{"formula": "Hf5Sn4", "sg": "P63/mcm", "xc": "r2SCAN, from the optical spectrum", "plasma energy of the free electrons [eV]": 3.15}
{"formula": "orthorhombic Mg₅Ga₂ (pentamagnesium digallide)", "sg": "No. 72", "case": "wavelength: 633, thickness: 10", "xc": "r2SCAN, from the optical spectrum", "plasma energy of the free electrons [eV]": 5.12}
{"formula": "tetragonal Mo5Si3", "sg": "I4/mcm", "xc": "r2SCAN, from the optical spectrum", "plasma energy of the free electrons [eV]": 3.42}
{"formula": "NbReSi", "sg": "Ima2", "xc": "r2SCAN, from the optical spectrum", "plasma energy of the free electrons [eV]": 1.76}
{"formula": "orthorhombic hafnium zinc nitride (Hf₄ZnN₂)", "sg": "No. 63", "xc": "r2SCAN+rVV10, from the optical spectrum", "plasma energy of the free electrons [eV]": 3.63}
{"formula": "cubic BaNiO₃ (barium nickelate)", "sg": "No. 221", "xc": "r2SCAN, from the optical spectrum", "plasma energy of the free electrons [eV]": 3.85}
{"formula": "tetragonal intermetallic Sc₄Ni₃Al₁₆", "sg": "No. 123", "xc": "r2SCAN, from the optical spectrum", "plasma energy of the free electrons [eV]": 3.14}
{"formula": "orthorhombic intermetallic Rb₃Au₄", "sg": "No. 63", "case": "wavelength: 1770, thickness: 10", "xc": "PBEsol, from the optical spectrum", "plasma energy of the free electrons [eV]": 3.19}
{"formula": "Ta2Ru", "sg": "I4/mmm", "xc": "r2SCAN, from the optical spectrum", "plasma energy of the free electrons [eV]": 5.73}
{"formula": "hexagonal intermetallic LiCaPb", "sg": "No. 187", "case": "wavelength: 633, thickness: 10", "xc": "r2SCAN, from the optical spectrum", "plasma energy of the free electrons [eV]": 2.62}
{"formula": "tetragonal intermetallic TaMnPd₆", "sg": "No. 123", "xc": "r2SCAN, from the optical spectrum", "plasma energy of the free electrons [eV]": 3.63}
{"formula": "orthorhombic intermetallic Ta₃Mo₅", "sg": "No. 71", "xc": "r2SCAN, from the optical spectrum", "plasma energy of the free electrons [eV]": 6.87}
{"formula": "tetragonal barium lanthanum oxide (BaLa₂O₂)", "sg": "No. 139", "xc": "r2SCAN, from the optical spectrum", "plasma energy of the free electrons [eV]": 1.93}
{"formula": "Ba6Sb3O2", "sg": "I4/mmm", "xc": "r2SCAN, from the optical spectrum", "plasma energy of the free electrons [eV]": 1.56}
{"formula": "orthorhombic Y₃CBi", "sg": "No. 65", "xc": "r2SCAN, from the optical spectrum", "plasma energy of the free electrons [eV]": 2.81}
{"formula": "Mn4FeGe", "sg": "C2/m", "case": "wavelength: 633, thickness: 10", "xc": "r2SCAN, from the optical spectrum", "plasma energy of the free electrons [eV]": 2.38}